{"compound": "CeTe", "space_group": "Fm-3m", "method": "r2SCAN+rVV10", "nearest neighbours (Ce–Te) [Å]": 3.20}
{"compound": "Au3Ga", "space_group": "Imm2", "method": "DFT-r2SCAN", "nearest neighbours (Au–Ga) [Å]": 2.63}
{"compound": "ScMgNiGa", "space_group": "F-43m", "method": "DFT-r2SCAN", "absorption of a small sphere in water (400 to 700 nm) [μm²/μm³]": 18, "absorption of a small sphere in water (700 to 1350 nm) [μm²/μm³]": 7.4}
{"compound": "Ca2Ni4GaAs3", "space_group": "P-4m2", "method": "DFT-r2SCAN", "interband ε2 (3 eV)": 5.6, "interband ε2 (5 eV)": 7.9}
{"compound": "LiCuRuF6", "space_group": "Pc", "method": "DFT-r2SCAN", "field gradient Vzz (Li) [×10²¹ V/m²]": 0.073, "field gradient's asymmetry (Li)": 0.71, "quadrupole coupling size (Li) [MHz]": 0.070, "highest NQR line (Li) [MHz]": 0.038, "field gradient Vzz (Cu) [×10²¹ V/m²]": -19.0, "field gradient's asymmetry (Cu)": 0.07}
{"compound": "Fr5NbS4Cl2", "space_group": "Amm2", "method": "r2SCAN+rVV10", "quadrupole coupling size (Cl) [MHz]": 2.54, "highest NQR line (Cl) [MHz]": 1.27}
{"compound": "NbNiCuAl", "space_group": "F-43m", "method": "DFT-r2SCAN", "nearest neighbours (Nb–Cu) [Å]": 2.60, "nearest neighbours (Nb–Ni) [Å]": 2.60, "nearest neighbours (Ni–Al) [Å]": 2.60}
{"compound": "Mg2PdCu", "space_group": "P4/mmm", "method": "DFT-r2SCAN", "permittivity at 633 nm (ε1)": -12, "permittivity at 633 nm (ε2)": 7.3}
{"compound": "CsRb2AsBr6", "space_group": "P2_1/c", "method": "r2SCAN+rVV10", "calculated band gap [eV]": 3.34}
{"compound": "ZrNiPd2", "space_group": "P4/mmm", "method": "DFT-r2SCAN", "interband ε2 (3 eV)": 28, "interband ε2 (5 eV)": 9.6}
{"compound": "Y4PdSe2S", "space_group": "P2/m", "method": "DFT-r2SCAN", "volume [Å³/atom]": 23.5}
{"compound": "BiGa2SbO8", "space_group": "Cmmm", "method": "DFT-r2SCAN", "calculated band gap [eV]": 0.58}
{"compound": "SrPuI4", "space_group": "C2/m", "method": "r2SCAN+rVV10", "magnetisation [T]": 0.27, "spin polarisation at Fermi level [%]": 100}
{"compound": "LaVS3", "space_group": "Pnma", "method": "DFT-r2SCAN", "effective density of valence states at 300 K [per cm³]": 1.1e+20, "distance to the next valence band of its spin [eV]": 0.00, "distance to the valence top of the other spin [eV]": 0.19}
{"compound": "TlBa2Cu2AmO7", "space_group": "Pmm2", "method": "DFT-r2SCAN", "sizes of spin moments (with spin-orbit coupling, Cu) [μB]": 0.38, "sizes of spin moments (with spin-orbit coupling, Am) [μB]": 5.13}
{"compound": "HfNb2B4", "space_group": "Immm", "method": "DFT-r2SCAN", "volume [Å³/atom]": 10.8}